At the MS2 level, Cs2Y2S3O (Pm, no. 6) shows an electron effective mass of 0.52 electron masses.
At the PBE level, β-quartz GeO2 shows an electron effective mass of 0.39 electron masses.
At the r2SCAN level, a two-dimensional (2D) nanosheet of LaYGeI2 (in-plane εxx = εyy = +1.5%) shows an electron effective mass of 0.33 electron masses.
According to SCAN, LaKO2 (P6_3/mmc, no. 194) has an electron effective mass of 0.58 electron masses.